| Compound | Space group | Theory | Y 4d orbital occupancy per atom | E$_{F}$-referenced center of mass of the occupied Y 4d partial DOS [eV] | Cr 3d orbital occupancy per atom | E$_{F}$-referenced center of mass of the occupied Cr 3d partial DOS [eV] | Sb 5s orbital occupancy per atom | E$_{F}$-referenced center of mass of the occupied Sb 5s partial DOS [eV] |
|---|---|---|---|---|---|---|---|---|
| YCrSb$_{3}$ | Pbcm | r²SCAN | 2.2 | -2.89 | 5.1 | -2.19 | 1.6 | -9.60 |